Calculated properties

1. amorphous 3:1:1 indium-gallium-zinc oxide, O atom (neighbours Ga at 1.86 Å (which has 4 O), Ga at 2.06 Å (4 O), In at 2.18 Å (6 O), In at 2.33 Å (6 O); 2.35 Å from the defect) at an O vacancy (charge 0; the missing O was bonded to 1 In and 2 Ga; nearest metals Ga at 1.6 Å, In at 1.7 Å, Ga at 2.4 Å, Zn at 2.6 Å and In at 3.4 Å): DFT (r2SCAN) (remark: such values missed their lab check; a learned potential made the glass) ¹⁷O quadrupolar coupling constant C_Q -2.15 MHz, quadrupolar asymmetry parameter η_Q 0.59
2. amorphous 2:1:1 indium-gallium-zinc oxide, In atom (bonded to 6 O; to 7 O without the defect; 3.62 Å from the defect) at an O vacancy (charge +2; the missing O was bonded to 3 In and 1 Zn; nearest metals In at 2.2 Å, In at 2.2 Å, In at 2.4 Å, Zn at 2.9 Å and In at 3.6 Å): DFT (r2SCAN) (remark: not checked against measurements; a learned potential made the glass; includes a lasting rearrangement of the glass; without the cell's charged background, about 0.2 eV higher per unit of positive charge; with the core hole its sign may differ) ΔE_B(In 1s, initial state) with respect to the pristine-film In average -0.47 eV, initial-state indium 1s core-electron binding energy minus that of the same atom without the defect -0.24 eV